Calculated properties

| compound | symmetry | method | volume [Å³/atom] |
|---|---|---|---|
| Bi3CoOs3O13 | Cm | DFT (r2SCAN) | 13.0 |